crystal; case; method; remark; result
polar-face SiO2/4H-SiC structure with one C atom near the interface replaced by O; 3.6 Å into the 4H-SiC from interface 2, the C face, (000-1), of 4H-SiC against SiO2, at a site bonded to 4 Si; hybrid DFT (HSE06); one site in one model; "net spin moment (charge state +1) 1 μB; length of the O atom's shortest bond, to Si (charge state +1) 1.829 Å; intrinsic atomic orbital (IAO) charge of the O atom (charge state +1) -0.79 e; largest Hirshfeld spin of one atom, on Si (charge state +1) 0.46 μB"
Si vacancy with added H near the interface of pseudomorphic Si0.5Ge0.5 on Si(001); 3.4 Å into the Si from interface 1; hybrid DFT (HSE06); one site in one model; "net spin moment (charge state -1) 0.00 μB; length of the H atom's shortest bond, to Si (charge state -1) 1.489 Å; intrinsic atomic orbital (IAO) charge of the H atom (charge state -1) -0.09 e"
interstitial H near the interface of nitrided SiO2 on Si(110); 9.4 Å into the Si from interface 1, bonded to 2 Si at charge +1, bonded to 1 Si at charge -1; hybrid DFT (HSE06); one site in one model; "net spin moment (charge state 0) 1 μB; length of the H atom's shortest bond, to Si (charge state 0) 1.621 Å; intrinsic atomic orbital (IAO) charge of the H atom (charge state 0) -0.11 e; largest Hirshfeld spin of one atom, on Si (charge state 0) 0.21 μB"
near-interfacial O vacancy in the am-Al2O3/ZnO(11-20) heterostructure; 0.8 Å into the amorphous Al2O3 from interface 2, at a site bonded to 2 Al + 1 Zn; hybrid DFT (HSE06); one site in one model; "net spin moment (charge state 0) 0.00 μB; shortest distance across the vacancy, Al-Zn (charge state 0) 2.65 Å"
V_O with added H near the a-SiO2/a-InGaZnO4 interface; 0.1 Å into the amorphous SiO2 from interface 2; hybrid DFT (HSE06); one site in one model; "net spin moment (charge state 0) 1 μB; length of the H atom's shortest bond, to Si (charge state 0) 1.492 Å; intrinsic atomic orbital (IAO) charge of the H atom (charge state 0) -0.23 e; largest Hirshfeld spin of one atom, on In (charge state 0) 0.39 μB"
interstitial O atom near the interface of Al2SiO5 with GaN(0001); 1.3 Å into the GaN from interface 2, the N face, (000-1), of GaN against Al2SiO5, bonded to 4 Ga at charge +2, bonded to 3 Ga at charge -2; hybrid DFT (HSE06); one site in one model; "net spin moment (charge state 0) 0.00 μB; length of the O atom's shortest bond, to N (charge state 0) 1.445 Å; intrinsic atomic orbital (IAO) charge of the O atom (charge state 0) -0.47 e"
interstitial oxygen near the HfO2/Si(001) heterointerface; 0.7 Å into the Si from interface 1, the upper (001) face of Si against HfO2, bonded to 2 Si at charge 0, bonded to 1 Hf + 2 Si at charge -2; hybrid DFT (HSE06); one site in one model; "net spin moment (charge state 0) 0.00 μB; length of the O atom's shortest bond, to Si (charge state 0) 1.607 Å; intrinsic atomic orbital (IAO) charge of the O atom (charge state 0) -0.91 e"
one C atom on free-standing monolayer h-BN with a Stone-Wales defect; the relaxed defect's two sides differ, and one is called the upper, at its deepest site; r²SCAN+rVV10; "bonds of the sheet break open; new bonds form within the sheet; the atom heals the defect; a lower state that displaces an atom of the sheet isn't counted"; net spin moment 2 μB
interstitial H near the interfaces of the Hf0.5Zr0.5O2/SiO2 stack on Si(001); 0.7 Å into the amorphous SiO2 from interface 1, the upper (001) face of Si against SiO2, bonded to 2 Si at charge +1, bonded to 1 Si at charge -1; hybrid DFT (HSE06); "one site in one model; its depth differs with its charge"; "net spin moment (charge state -1) 0.00 μB; length of the H atom's shortest bond, to Si (charge state -1) 1.449 Å; intrinsic atomic orbital (IAO) charge of the H atom (charge state -1) -0.18 e"
near-interface oxygen vacancy in a-ZrO2/a-Al2O3; 4.1 Å into the amorphous Al2O3 from interface 1, at a site bonded to 3 Al; hybrid DFT (HSE06); one site in one model; "net spin moment (charge state +2) 0.00 μB; shortest distance across the vacancy, Al-Al (charge state +2) 3.20 Å"
substitutional CH2 on the Te site in a freestanding 2H-MoTe2 monolayer; -; hybrid DFT (HSE06); "may be a broken-symmetry spin state; such sites, shapes and spins missed their lab check"; net spin moment (charge -1) 1 μB
an N vacancy near the interface of amorphous Al2O3 on amorphous Si3N4; 4.1 Å into the amorphous Si3N4 from interface 2, at a site bonded to 2 Si; hybrid DFT (HSE06); one site in one model; "net spin moment (charge state +1) 0.00 μB; shortest distance across the vacancy, Si-Si (charge state +1) 3.14 Å"